Computed values

At the PET-OMat-S (machine-learned potential) level, Au2GeSiS4 [Fmm2] shows a lowest optical phonon at the zone centre (negative if imaginary) of -30.04 cm⁻¹.

At the MACE-MPA-0 (machine-learned potential) level, Cd6HgSe3Te4 [R3m] shows a lowest optical phonon at the zone centre (negative if imaginary) of 15.25 cm⁻¹.

According to DFT-r2SCAN, CdO (cadmium monoxide) [#87] (under uniaxial strain of +2.4% in the [100] direction) has a lowest optical phonon at the zone centre (negative if imaginary) of 37.91 cm⁻¹.

According to PET-MAD-S 1.6+D3(BJ) (machine-learned potential), ordered Ge<sub>0.2</sub>Si<sub>0.8</sub>C [#119] has a lowest optical phonon at the zone centre (negative if imaginary) of 186.6 cm⁻¹, a mean lattice thermal conductivity at 300 K of 222.8 W/(m K), a lattice thermal conductivity across the c axis at 300 K of 269.3 W/(m K) and a mean lattice thermal conductivity at 300 K with a single isotope of each element of 281.4 W/(m K).